Computed values

ZrTaMo$_{2}$Si$_{4}$ (Pmm2, No. 25) was studied in r²SCAN, where its formation energy from the elements equals -0.20 eV/atom. InAlAsSb (P3m1, No. 156) was studied in GGA-PBE, where its formation energy from the elements equals -0.22 eV/atom. InAgHf$_{2}$O$_{6}$ (I$\bar{4}$2m, No. 121) was studied in r²SCAN, where its formation energy from the elements equals -2.66 eV/atom. WNBr (P$\bar{6}$m2, No. 187) was studied in r²SCAN (remark: doubtful: it includes the strain energy of another functional's geometry), where its formation energy from the elements equals 0.30 eV/atom. Within MACE-MPA-0 (machine-learned potential), AlB$_{5}$N$_{6}$ (P$\bar{6}$m2, No. 187) (remark: doubtful: it includes the strain energy of another functional's geometry) is found to have a formation energy from the elements of -0.81 eV/atom. BaCaPd4Bi4 (I4/mmm) was studied in PET-OMAD-S (machine-learned potential), where its formation energy from the elements equals -0.44 eV/atom. Within GGA-PBEsol, CoMg (P$\bar{6}$m2, No. 187) is found to have a formation energy from the elements of 0.34 eV/atom. Within TPSS, ZnB4Ge (Pmmm) (remark: doubtful: it includes the strain energy of another functional's geometry) is found to have a formation energy from the elements of 0.40 eV/atom.